Calculated properties

PET-OMat-S (machine-learned potential) run on Pb2P2S7 (C2), +1% uniaxial strain along [001] (remark: doubtful: it relaxed to a cell whose proportions differ from the given one's by over 8%) finished: energy relative to the unstrained cell = 0.206 meV/atom, uniaxial stress, positive in tension = 0.233 GPa
PET-OMat-S (machine-learned potential) run on Fe7CuC2 (#123), biaxially strained by -1.5% in the (001) plane, cell otherwise fixed finished: energy relative to the unstrained cell = 8.035 meV/atom, mean in-plane stress, positive in tension = -8.396 GPa
SevenNet-0 (machine-learned potential) run on Bi3In5 (#140), +1.5% [110] uniaxial strain finished: energy relative to the unstrained cell = 0.128 meV/atom, uniaxial stress, positive in tension = 0.113 GPa
EAM (force field) run on PdCo4Fe5 (#123), +1% equibiaxial strain in (001) (remark: doubtful: it relaxed to a cell whose proportions differ from the given one's by over 8%) finished: energy relative to the unstrained cell = 0.812 meV/atom, mean in-plane stress, positive in tension = 1.154 GPa
r2SCAN run on ordered Ge0.75Si0.25 (#156), biaxially strained by +1.5% in the (0001) plane, cell otherwise fixed finished: energy relative to the unstrained cell = 5.588 meV/atom, mean in-plane stress, positive in tension = 2.915 GPa
MACE-MPA-0 (machine-learned potential) run on Li2AgAl3O6 (C2/m), -1.6% biaxial strain in the (001) plane finished: energy relative to the unstrained cell = 3.939 meV/atom, mean in-plane stress, positive in tension = -4.292 GPa
PET-MAD-S 1.6 (machine-learned potential) run on 18H-silicon carbide, biaxially strained by +2% in the (11-20) plane, cell otherwise fixed finished: energy relative to the unstrained cell = 13.36 meV/atom, mean in-plane stress, positive in tension = 9.984 GPa
PET-OMat-S (machine-learned potential) run on YB3O6 (yttrium metaborate) (#72), -1.2% equibiaxial strain in (100) finished: energy relative to the unstrained cell = 3.568 meV/atom, mean in-plane stress, positive in tension = -4.812 GPa
MACE-MPA-0 (machine-learned potential) run on NbWCo4 (F-43m), +1.5% uniaxial strain along [001] finished: energy relative to the unstrained cell = 1.816 meV/atom, uniaxial stress, positive in tension = 3.115 GPa
PET-OMAD-S (machine-learned potential) run on ZnGeN2 (zinc germanium nitride) (#166), biaxially strained by +1.5% in the (10-10) plane, cell otherwise fixed finished: energy relative to the unstrained cell = 6.717 meV/atom, mean in-plane stress, positive in tension = 7.259 GPa
PBEsol run on double perovskite ZrLa2MgO6, uniaxial ε_[100] = +1.5%, ε⊥ = 0 finished: energy relative to the unstrained cell = 2.170 meV/atom, uniaxial stress, positive in tension = 3.951 GPa
PET-MAD-S 1.6 (machine-learned potential) run on Pb3SiS8 (#166), +0.8% equibiaxial strain in (0001) finished: energy relative to the unstrained cell = 0.591 meV/atom, mean in-plane stress, positive in tension = 0.496 GPa
PBE run on Sc2SeTe2 (P-6m2), +2% biaxial strain in the (0001) plane finished: energy relative to the unstrained cell = 9.994 meV/atom, mean in-plane stress, positive in tension = 2.455 GPa
PET-MAD-S 1.6 (machine-learned potential) run on cubic aluminum antimonide, -3% [111] uniaxial strain finished: energy relative to the unstrained cell = 6.591 meV/atom, uniaxial stress, positive in tension = -2.480 GPa
PBE run on NbZrHfSe6, sheet, strained +0.75% along both in-plane axes finished: energy relative to the unstrained cell = 1.077 meV/atom, mean in-plane stress, positive in tension = 0.594 N/m
MACE-MPA-0+D3(BJ) (machine-learned potential) run on CoSbS (cobalt antimony sulfide) (#198), -1.6% equibiaxial strain in (001) finished: energy relative to the unstrained cell = 8.357 meV/atom, mean in-plane stress, positive in tension = -5.305 GPa
GFN1-xTB (tight binding) run on wurtzite copper iodide, +1.6% [0001] uniaxial strain finished: energy relative to the unstrained cell = 1.586 meV/atom, uniaxial stress, positive in tension = 1.077 GPa
AIREBO (force field) run on C, sheet, +2.25% uniaxial strain in its plane, at right angles to a shortest lattice vector finished: energy relative to the unstrained cell = 12.56 meV/atom, uniaxial stress, positive in tension = 7.261 N/m
PET-OMat-S (machine-learned potential) run on YH3 (Fm-3m), +1.2% biaxial strain in the (001) plane finished: energy relative to the unstrained cell = 0.451 meV/atom, mean in-plane stress, positive in tension = 0.703 GPa
PBEsol run on colquiriite lithium calcium aluminum fluoride, +1.5% equibiaxial strain in (0001) finished: energy relative to the unstrained cell = 1.294 meV/atom, mean in-plane stress, positive in tension = 1.586 GPa
PBE run on AlGa2N3 (#156), +1.2% equibiaxial strain in (10-10) finished: energy relative to the unstrained cell = 3.668 meV/atom, mean in-plane stress, positive in tension = 4.359 GPa
EAM (force field) run on PtCo3Fe4 (#123), -1% equibiaxial strain in (100) finished: energy relative to the unstrained cell = 1.208 meV/atom, mean in-plane stress, positive in tension = -1.667 GPa
GFN1-xTB (tight binding) run on AlGaP2 (P-4m2), -2.25% uniaxial strain along [110], other dimensions held finished: energy relative to the unstrained cell = 3.597 meV/atom, uniaxial stress, positive in tension = -2.348 GPa
non-SCC DFTB (tight binding) run on low cristobalite (silicon dioxide), +0.75% equibiaxial strain in (001) finished: energy relative to the unstrained cell = 0.333 meV/atom, mean in-plane stress, positive in tension = 0.524 GPa
PET-OMat-S (machine-learned potential) run on ZnMnS2 (#8), -1.5% equibiaxial strain in (010) finished: energy relative to the unstrained cell = 3.259 meV/atom, mean in-plane stress, positive in tension = -1.631 GPa
Stillinger-Weber (force field) run on 10H-zinc sulphide, +0.8% equibiaxial strain in (0001) finished: energy relative to the unstrained cell = 0.747 meV/atom, mean in-plane stress, positive in tension = 0.752 GPa
GFN1-xTB (tight binding) run on tetragonal AgI (P4/nmm), +3% biaxial strain in the (001) plane (remark: doubtful: it relaxed to a cell whose proportions differ from the given one's by over 8%) finished: energy relative to the unstrained cell = 2.255 meV/atom, mean in-plane stress, positive in tension = 0.363 GPa
PBEsol run on Fe4Co3Ni (Pmm2), -1% biaxial strain in the (010) plane (remark: doubtful) finished: energy relative to the unstrained cell = 3.380 meV/atom
SevenNet-0 (machine-learned potential) run on orthorhombic magnesium silicon nitride (#33), -1% [100] uniaxial strain finished: energy relative to the unstrained cell = 0.748 meV/atom, uniaxial stress, positive in tension = -2.193 GPa
PET-MAD-S 1.6 (machine-learned potential) run on gamma-pentaniobium trisilicide, biaxially strained by -3% in the (11-20) plane, cell otherwise fixed finished: energy relative to the unstrained cell = 38.87 meV/atom, mean in-plane stress, positive in tension = -13.76 GPa
PET-MAD-S 1.6 (machine-learned potential) run on Al3Ga3P5As (#25), +0.5% [100] uniaxial strain finished: energy relative to the unstrained cell = 0.203 meV/atom, uniaxial stress, positive in tension = 0.611 GPa
PBE+D3(BJ) run on wurtzite aluminum nitride (#186), biaxially strained by -4.5% in the (11-20) plane, cell otherwise fixed finished: energy relative to the unstrained cell = 64.94 meV/atom, mean in-plane stress, positive in tension = -23.87 GPa